Compound & Symmetry & Case & Functional & Remark & Activation energy for Hf-vacancy-mediated diffusion at equilibrium under Hf-rich conditions, referenced to the most stable site [eV] & Q (V_Hf mechanism, equilibrium, N-rich, from the most stable site) [eV] \\
\hline
hafnium nitride & Fm$\bar{3}$m & yttrium impurity atoms dissolved, element-rich limits at μ$_i$ = μ$_i$(pure element) or where a vacancy formation energy reaches zero, other compounds neglected & PBEsol on r²SCAN geometries & the same calculation in r2SCAN missed its lab check & 6.70 & 4.80 \\